Calculated properties

Q: What does LDA give for rhombohedral CoCu (R-3m) (remark: doubtful: it includes the strain energy of another functional's geometry)?
A: The energy of formation is 0.19 eV per atom.

Q: What does PBEsol give for tetragonal Co6TaW (P4/mmm)?
A: The volume is 11.4 Å³ per atom.

Task: estimate the SCAN result for trigonal Cd3HgTe6Zn2 (P3m1) (at 6 GPa).
Answer: calculated band gap 0.69 eV

Task: estimate the PBE result for monoclinic CdNiO4Zn2 (Cm).
Answer: energy of formation -1.04 eV per atom